Computed values

r²SCAN gives an N dangling bond (backed by two Si) with added H near the interface of Si3N4 on Si(001) (1.4 Å into the amorphous Si3N4 from interface 2) (remark: one site in one model; a lower structure may be missing; not checked against measurements) a passivation reaction energy (negative if exothermic) exchanging atoms with H2 molecules (Fermi level at mid-gap of Si) of -1.48 eV.
HSE predicts that C on the O site in alpha-quartz silicon dioxide (P3221, No. 154) (total magnetic moment 1 μB for q = -1 and 0 μB for q = -2) (remark: one vibration describes it poorly; such values missed their lab check) has a Huang Rhys factor (charge -1, from the geometry of charge -2) of 21, an effective phonon energy (charge -1, along the -1/-2 configuration coordinate) of 77 meV, a Huang Rhys factor (charge -2, from the geometry of charge -1) of 35, an effective phonon energy (charge -2, along the -1/-2 configuration coordinate) of 63 meV and an emission width at 0 K (hole capture at charge -2) of 0.54 eV.
HSE gives P on O's site in MgO (Fm-3m) (in its lowest form at each charge) (remark: not checked against measurements) a relaxation volume (charge 0) of 20.7 Å³.
PBEsol (partly with r²SCAN force constants) + T-matrix and Boltzmann transport gives C on the O site in monoclinic hafnium dioxide (P21/c, No. 14) (C relaxed away from the three-coordinate oxygen site, resembling a vacancy–interstitial complex, +4 charge state, 1×10²⁰ defects per cm³, electron–phonon scattering not included, orientationally averaged) (remark: the same calculation in r2SCAN missed its lab check on dopants that give free carriers; the host's anharmonic force constants fit less well than usual) a lattice thermal conductivity at 300 K (with only the defect's mass change) of 13.1 W/(m K).
transition-state theory on r²SCAN+rVV10 predicts that the reaction Si2H6(g) → SiH3* + SiH3* (dissociative adsorption) at two neighbouring top atoms (bare Si and bare Si) on otherwise hydrogen-terminated Si(111) surface (in-plane supercell area 1.15 nm²) (remark: this method missed its lab check on barriers) has a log10 of the rate of crossing the barrier in s⁻¹ (from the gas at 1 Torr, per free site, 400 °C) of 0.4, a log10 of the rate of crossing the barrier in s⁻¹ (from the gas at 1 Torr, per free site, 600 °C) of 1.0, a log10 of the rate of crossing the barrier in s⁻¹ (from the gas at 1 Torr, per free site, 800 °C) of 1.4, a log10 of the rate of crossing the barrier in s⁻¹ (from the gas at 1 Torr, per free site, 1000 °C) of 1.7, a log10 of the rate constant of crossing the barrier in s⁻¹ (from the adsorbed state, 400 °C) of 8.0 and a log10 of the rate constant of crossing the barrier in s⁻¹ (from the adsorbed state, 600 °C) of 8.8.
r²SCAN on r²SCAN+rVV10 geometries gives intact adsorbed Pt(MeCp)Me3 on bare CoSi2(111), ending in a Si-Co-Si trilayer (coverage 0.91 per nm²) a work function with the adsorbate of 3.87 eV.
rev-vdW-DF2//r²SCAN+rVV10 gives the etch reaction MgF2(s) + PMe3(g) → MgF2(PMe3)(g) of bulk MgF2 (P42/mnm) (remark: only r2SCAN+rVV10 has a lab check's verdict) an overall reaction energy per atom removed of 2.83 eV.
r²SCAN+rVV10 predicts that monoclinic (P21/c) ZrO2 with Li on 6.25% of the cation sites and compensating vacancies on 4.69% of the O sites (stress-free, one quasi-random Zr30Li2O61 cell) has a monoclinic angle of 99.1 degrees and a volume per cation site of 34.98 Å³.